DFT results

Compound, Case, Method, Remark, Mean harmonic wavenumber weighted by IR intensity [cm⁻¹]
Si(110) with adsorbed H covering the rest of the surface, "band of the Si-H stretch of SiH bonded to three Si (3 modes per cell) at the reacting site after the step PH3(g) → PH2* + H* (at two bonded surface atoms (bare Si and bare Si)), cell area 1.3 nm²", DFT (PBEsol), the product may have lower forms, 2078